Computed values

Q: What does DFT (r2SCAN) give for trigonal Zr2TaC2N in P3m1, no. 156?
A: The density of states within about 0.4 eV of the Fermi level is 0.267 states/eV per atom.

In the lab, Ba2TiO4 (P21/c) shows a formation enthalpy of -2233.4 kJ/mol (monoclinic, 298 K).
Task: estimate the SOGGA result for monoclinic dibarium titanate (remark: doubtful: it includes the strain energy of another functional's geometry).
Answer: formation energy -3.05 eV per atom

Task: estimate the DFT-PBEsol result for monoclinic Ta5Mo2 in C2/m, no. 12.
Answer: elastic Debye temperature 296.1 K

Task: estimate the HISS result for a (110)-oriented surface of tetragonal V3W5 in P4/mmm, no. 123 (6.5 Å thin film).
Answer: work function 5.11 eV

Task: estimate the DFT (LDA) result for Hg(Al) in orthorhombic Ga3AlN2P2 in Amm2, no. 38 (site fraction 1/4) (remark: doubtful).
Answer: net spin moment of the cell 0.002 μB and largest spin moment on one atom 0.000 μB

Task: estimate the r²SCAN+SOC result for a (100)-oriented surface of tetragonal Au2Ag2SnBi in I4mm, no. 107 (4.1 Å thin film) (remark: doubtful: it includes the strain energy of another functional's geometry).
Answer: surface energy 0.65 J/m²

Task: estimate the DFT-PBEsol result for neutral V(Ta) in triclinic Ta2Mo2C3 in P-1, no. 2 (28-atom supercell, referenced to the pure elements).
Answer: formation energy 3.82 eV

Task: estimate the DFT (r2SCAN) result for a (110)-oriented surface of tetragonal Ag4Al in I4/m, no. 87 (4.5 Å thin film).
Answer: surface energy 1.14 J/m²

Task: estimate the r²SCAN+D3(BJ) result for monoclinic NbSn2PtS8 in P2/m, no. 10.
Answer: mean spacing of the layers 5.752 Å

Q: What does DFT-PBEsol give for Al(Co) in tetragonal Ta4RhCo in P4/mcc, no. 124 (site fraction 1/4)?
A: The substitution energy is 0.97 eV.

Q: What does r²SCAN+SOC give for a (110)-oriented surface of monoclinic Nb5C2 in C2/c, no. 15 (10.0 Å thin film)?
A: The density of states within about 0.2 eV of the Fermi level is 0.544 states/eV per atom.

Q: What does DFT-PBEsol give for tetragonal SrNi2Si2 in I4/mmm, no. 139?
A: The density of states within about 0.2 eV of the Fermi level is 0.611 states/eV per atom, the shear modulus (Hill average) is 54.46 GPa, the Young's modulus (Hill average) is 136.1 GPa, the elastic constant C11 is 196.8 GPa, the elastic constant C12 is 44.23 GPa and the elastic constant C13 is 61.23 GPa.

Q: What does DFT-PBEsol give for Cd(Na) (6-fold site) in tetragonal Na5LaW4O16 in I4_1/a, no. 88 (site fraction 1/10)?
A: The net spin moment of the cell is 1 μB and the largest spin moment on one atom is 0.191 μB.

Q: What does rVV10 give for an isolated sheet of rhombohedral Ge6SnSe8 in R-3, no. 148 (1-layer slab)?
A: The mean electron effective mass is 0.44 electron masses.

Task: estimate the mTASK result for a sheet of In2Ga4Te5Se in Cm (2 layers) (remark: doubtful).
Answer: ionization potential 4.99 eV

Q: What does DFT (r2SCAN) give for Tl substituting for In in In2SbBi in P-4m2 (1 in 16)?
A: The lattice constant a is 4.708 Å, the lattice constant c is 6.680 Å, the mean distance from the doped site to its 4 nearest neighbours is 2.931 Å and the change in volume per atom is 0.414 %.

Task: estimate the MACE-MPA-0 (machine-learned potential) result for Rh2PdZn3 in P4/mmm.
Answer: volume 14.0 Å³ per atom

Q: What does HISS+SOC give for an isolated sheet of monoclinic HfPt2S2Se4 in C2/m, no. 12 (1-layer slab)?
A: The mean electron effective mass is 0.60 electron masses.

Q: What does TASK give for neutral Pt(i) in tetragonal PtSe in P4_2/m, no. 84 (32-atom supercell)?
A: The theoretical gap between filled and empty levels is 0.000 eV.

Q: What does HISS+SOC give for a (101)-oriented surface of tetragonal BaInAlTe4 in P4/nbm, no. 125 (8.1 Å thin film)?
A: The theoretical band gap is 2.11 eV.

Task: estimate the r²SCAN+rVV10 result for monoclinic CdSn2O2Br2 in C2/m, no. 12.
Answer: lattice constant a 12.57 Å, lattice constant b 3.726 Å, lattice constant c 8.279 Å, density 5.728 g/cm³, mean distance to the nearest neighbour 2.346 Å and β of the conventional cell 125.9 °

Task: estimate the r²SCAN+SOC result for rhombohedral TaIr3 in R-3m, no. 166.
Answer: density of states within about 0.4 eV of the Fermi level 0.380 states/eV per atom

Q: What does hybrid DFT (HSE06) give for Ti(Zr) in tetragonal MgZr2As2 in P4/mbm, no. 127 (site fraction 1/12)?
A: The density of states within about 0.4 eV of the Fermi level is 0.304 states/eV per atom.

Q: What does LAK give for a (11-20)-oriented surface of trigonal SrMg2P2 in P-3m1, no. 164 (12.8 Å thin film)?
A: The ionization potential is 4.59 eV.

Task: estimate the hybrid DFT (HSE06) result for a (100)-oriented surface of monoclinic TlNbOF4 in C2, no. 5 (13.9 Å thin film).
Answer: electron affinity 3.92 eV

Q: What does DFT (r2SCAN) give for Zn(Pd) in cubic Ti6PdAu in Pm-3, no. 200 (site fraction 1/4)?
A: The density of states within about 0.4 eV of the Fermi level is 1.097 states/eV per atom.

Q: What does hybrid DFT (HSE06) give for a (110)-oriented surface of monoclinic Sr2Mn2SnO8 in C2/m, no. 12 (15.5 Å thin film)?
A: The ionization potential is 5.86 eV.

Q: What does PBEsol+U give for Bi(Ni) in rhombohedral HNiOF in R3m, no. 160 (site fraction 1/7)?
A: The net spin moment of the cell is 11 μB and the largest spin moment on one atom is 1.697 μB.

Q: What does DFT-PBEsol give for rhombohedral MgCd3Pt6Si2 in R3m, no. 160 (remark: doubtful: the average over energy may be far from the value at the Fermi level itself, and can even change the other way)?
A: The density of states within about 0.4 eV of the Fermi level is 0.266 states/eV per atom.

Task: estimate the TASK result for trigonal Ti5Mo3Al4N4 in P3m1, no. 156.
Answer: density of states within about 0.4 eV of the Fermi level 0.473 states/eV per atom

Q: What does DFT-PBEsol give for Ga(Si) in trigonal Ni6BSi2 in P31m, no. 157 (site fraction 1/6)?
A: The density of states within about 0.4 eV of the Fermi level is 0.521 states/eV per atom.

Q: What does DFT (r2SCAN) give for neutral V(C) (site 2 of 2) in trigonal HfWC in P31m, no. 157 (27-atom supercell, referenced to the pure elements)?
A: The formation energy is 2.74 eV.